First-principles data

DFT (r2SCAN) run on polar orthorhombic (Pca21) Hf0.5Zr0.5O2 with N on 3.12% of the anion sites and compensating vacancies on 1.56% of the O sites, (111) film at -2% biaxial strain, one quasi-random Hf16Zr16O61N2 cell, single domain, axis 1 the long one and 3 along the polarization as counted from fluorite (remark: not checked against measurements) finished: d33,f along the film normal = -2.84 pm/V